First-principles data

Compound & Symmetry & Functional & Remark & Mixing energy relative to TaCo$_{2}$ and TaRu$_{2}$ in the Fd$\bar{3}$m structure [meV per atom] \\
\hline
orthorhombic TaCoRu & Imma & DFT (PBEsol) & doubtful: the cell and its end members may not have kept one structure & -12.16 \\
rhombohedral Ta$_{2}$Co$_{3}$Ru & R$\bar{3}$m & vdW-DF-C09 & doubtful: it includes the strain energy of another functional's geometry & -1.080 \\